Computed values

With transition-state theory on ωB97M-V//r²SCAN+rVV10, we obtain for the reaction [C6H4N3]* + HfCp(NMe2)3 → NMe2* + [C6H4N3]Hf(C5H5)(NMe2)2 (HfCp(NMe2)3 = (cyclopentadienyl)tris(dimethylamido)hafnium) at a full inhibitor layer of benzotriazole (bound by benzotriazole + OH* → C6H4N3* + H2O; 2.1 per nm²) on OH-terminated amorphous SiO2 (4.1 OH nm⁻²) (1.45 nm² surface unit cell, gas-phase pressure of 10 Pa) (remark: not checked against measurements; an unconfirmed saddle; one patch of a glass that a learned potential made; the slab has a lower form; with estimated vibrations) a decadic logarithm of the rate coefficient in s⁻¹ for reaction out of the adsorbed state at 250 °C of -0.5.
With transition-state theory on optB88-vdW//r²SCAN+rVV10, we obtain for the reaction [C2H5O]* + Mo(PhEt)2 → [C2H5O]Mo(PhEt)* + PhEt (Mo(PhEt)2 = bis(ethylbenzene)molybdenum) at a full inhibitor layer of ethanol (bound by EtOH → C2H5O* + ½ H2; 6.7 per nm²) on pristine W(110) (1.48 nm² surface unit cell, gas-phase pressure of 10 Pa) (remark: not checked against measurements; from a constrained structure, not a true saddle; its electronic state is in doubt; with estimated vibrations) a decadic logarithm of the rate coefficient in s⁻¹ for reaction out of the adsorbed state at 250 °C of -42.4.
Calculations on the reaction O-H* + HfI4 → O-HfI3* + HI at a full inhibitor layer of aniline (bound by aniline + OH* → C6H6N* + H2O; 4.2 per nm²), less one molecule per cell, on amorphous HfO2 with 6.7 OH per nm² (1.19 nm² cell, gas at 10 Pa) with transition-state theory on optB88-vdW//r²SCAN+rVV10 (remark: not checked against measurements; one patch of a glass that a learned potential made; with estimated vibrations) yield a decadic logarithm of the rate coefficient in s⁻¹ for reaction out of the adsorbed state at 250 °C of 2.7.
With transition-state theory on HSE06-D3(BJ)//r²SCAN+rVV10, we obtain for the reaction [C5H7O2]* + Hf(NMe2)4 → NMe2* + [C5H7O2]Hf(NMe2)3* (Hf(NMe2)4 = tetrakis(dimethylamido)hafnium) at a full inhibitor layer of acetylacetone (enol) (bound by Hacac + OH* → C5H7O2* + H2O; 3.6 per nm²), less one molecule per cell, on OH-terminated amorphous Al2O3 (7.2 OH nm⁻²) (1.11 nm² surface unit cell, gas-phase pressure of 10 Pa) (remark: not checked against measurements; an unconfirmed saddle; one patch of a glass that a learned potential made; the slab has a lower form; with estimated vibrations) a decadic logarithm of the rate coefficient in s⁻¹ for reaction out of the adsorbed state at 250 °C of -17.7.
Calculations on the reaction Mo(cht)(CO)3 → Mo(cht)(CO)2* + CO (Mo(cht)(CO)3 = tricarbonyl(cycloheptatriene)molybdenum) at a full inhibitor layer of acetylacetone (enol) (bound by Hacac + NH2* → C5H7O2* + NH3; 3.4 per nm²), less one molecule per cell, on amorphous Si3N4 with 4.3 NH2 and 4.3 NH per nm² (1.16 nm² cell, gas at 10 Pa) with transition-state theory on rev-vdW-DF2//r²SCAN+rVV10 (remark: not checked against measurements; from a constrained structure, not a true saddle; its edge-sharing tetrahedra may be unusually reactive; one patch of a glass that a learned potential made; the slab has a lower form; with estimated vibrations) yield a decadic logarithm of the rate coefficient in s⁻¹ for reaction out of the adsorbed state at 250 °C of -17.9.
Calculations on the reaction O-[C5H13O2Si]* + MoO2Cl2 → O-MoOCl2(O[C5H13O2Si])* at a full inhibitor layer of trimethoxy(propyl)silane (bound by Si(nPr)(OMe)3 + H* → SiC5H13O2* + CH4O; 2.3 per nm²) on hydroxylated monoclinic ZrO2(-111) with 4.5 bridging OH nm⁻² (1.33 nm² surface unit cell, gas-phase pressure of 10 Pa) with transition-state theory on HSE06-D3(BJ)//r²SCAN+rVV10 (remark: not checked against measurements; from a constrained structure, not a true saddle; the true top may be higher; with estimated vibrations) yield a decadic logarithm of the rate coefficient in s⁻¹ for reaction out of the adsorbed state at 400 °C of 5.1.
With transition-state theory on rev-vdW-DF2//r²SCAN+rVV10, we obtain for the reaction Hf(OtBu)4 → Hf(OtBu)3* + OtBu* (Hf(OtBu)4 = tetrakis(tert-butoxo)hafnium) at a full inhibitor layer of (dimethylamino)trimethylsilane (bound by SiMe3(NMe2) → SiC5H14N* + ½ H2; 1.9 per nm²), less one molecule per cell, on bare Ru(0001) (1.57 nm² cell, gas at 10 Pa) (remark: not checked against measurements; an unconfirmed saddle; with estimated vibrations) a decadic logarithm of the rate coefficient in s⁻¹ for reaction out of the adsorbed state at 250 °C of -3.0.
Calculations on the reaction [CHO2]* + HfCp(NMe2)3 → NMe2* + [CHO2]Hf(C5H5)(NMe2)2* (HfCp(NMe2)3 = (cyclopentadienyl)tris(dimethylamido)hafnium) at a full inhibitor layer of HCOOH (bound by HCOOH → CHO2* + ½ H2; 6.7 per nm²) on pristine Cu(111) (1.48 nm² surface unit cell, gas-phase pressure of 10 Pa) with transition-state theory on rev-vdW-DF2//r²SCAN+rVV10 (remark: not checked against measurements; a lower path may exist; a surface atom is drawn up, over an unknown barrier; an unconfirmed saddle; with estimated vibrations) yield a decadic logarithm of the rate coefficient in s⁻¹ for reaction out of the adsorbed state at 250 °C of -2.1.
Calculations on the reaction Ru(EtCp)2 → Ru(EtCp)* + EtCp* (Ru(EtCp)2 = bis(ethylcyclopentadienyl)ruthenium) at a full inhibitor layer of acetylacetone (enol) (bound by Hacac → C5H7O2* + ½ H2; 3.3 per nm²) on pristine Mo(110) (1.54 nm² surface unit cell, gas-phase pressure of 10 Pa) with transition-state theory on rev-vdW-DF2//r²SCAN+rVV10 (remark: not checked against measurements; a surface atom is drawn up, over an unknown barrier; from a constrained structure, not a true saddle; its electronic state is in doubt; with estimated vibrations) yield a decadic logarithm of the rate coefficient in s⁻¹ for reaction out of the adsorbed state at 250 °C of -49.2.
Calculations on the reaction O-[C5H13O2Si]* + HfCl4 → O-HfCl3* + [C5H13O2Si]Cl* at a full inhibitor layer of trimethoxy(propyl)silane (bound by Si(nPr)(OMe)3 + H* → SiC5H13O2* + CH4O; 2.0 per nm²), less one molecule per cell, on OH-terminated amorphous TiO2 (4.1 OH nm⁻²) (1.46 nm² surface unit cell, gas-phase pressure of 10 Pa) with transition-state theory on HSE06-D3(BJ)//r²SCAN+rVV10 (remark: not checked against measurements; one patch of a glass that a learned potential made; with estimated vibrations) yield a decadic logarithm of the rate coefficient in s⁻¹ for reaction out of the adsorbed state at 250 °C of -1.5.